Computed values

ωB97M-V//PBE0-D3(BJ) predicts that the gas-phase reaction Si(NCO)4 + H2O → Si(NCO)3(OH) + HNCO (remark: not checked against measurements; the barrier from the reactants' complex may be much higher) has a ΔH^‡ at 298 K for one step, referenced to isolated reactants of 103.3 kJ/mol, an activation Gibbs energy ΔG‡ at 298 K and 1 bar for a single step, with separated reactants as the zero of energy of 150 kJ/mol, an activation Gibbs energy ΔG‡ at 500 K and 1 bar for a single step, with separated reactants as the zero of energy of 182 kJ/mol and an activation Gibbs energy ΔG‡ at 700 K and 1 bar for a single step, with separated reactants as the zero of energy of 213 kJ/mol. r2SCAN-D4//PBE0-D3(BJ) gives the gas-phase reaction TaCl4(NiPr2) → TaCl4(NHiPr) + propene (remark: not checked against measurements) a HTS − H_reactants at 298 K, single step of 187.6 kJ/mol.